DFT results

compound & symmetry & theory & Drude plasma frequency [eV] & √⟨v_F²⟩ [×10⁵ m/s] & ρ·λ [×10⁻¹⁶ Ω m²] & minimum plasma frequency [eV] & maximum plasma frequency [eV] & resistivity scaling figure of merit ρλ for the best axis [×10⁻¹⁶ Ω m²] \\
\hline
orthorhombic Pu$_{3}$CuS$_{6}$ & Cmc2$_{1}$ & r2SCAN & 0.34 & 0.38 & 177 & 0.22 & 0.43 & 125 \\
monoclinic Sn$_{2}$Pd$_{8}$P & C2/m & r2SCAN & 4.36 & 5.90 & 16.3 & 3.18 & 5.84 & 9.70 \\
HfTi3Mn4 & P4/mmm & r2SCAN & 5.43 & 3.74 & 7.23 & 5.37 & 5.47 & 6.98 \\
tetragonal InLa$_{2}$Si$_{2}$ & P4/mbm & r2SCAN & 3.23 & 4.77 & 23.5 & 2.99 & 3.66 & 17.4 \\